First-principles data

r2SCAN with HSE06's shift gives In₁₁S₈₂Sn₇ glass (remark: a learned potential made the glass) a refractive index (1550 nm) of 2.432.
r2SCAN with HSE06's shift gives amorphous Si58Al20Mg14B8 oxide (remark: a learned potential made the glass) a calculated Tauc optical gap of 6.42 eV and a refractive index (633 nm) of 1.552.
a learned potential predicts that Ga₁₅Ge₁₆S₆₉ glass has a volumetric mass density of 2.689 g/cm3, a total atom concentration of 36.63 atoms/nm³ and an average coordination number of 2.69.
r2SCAN gives glassy B₁₄Fe₈₁Ta₅ (remark: a learned potential made the glass) a volumetric mass density of 8.175 g/cm3, an average coordination number of 12.3, a mean bond length of 2.536 Å and a formation energy per atom (E_form) of 0.0607 eV/atom.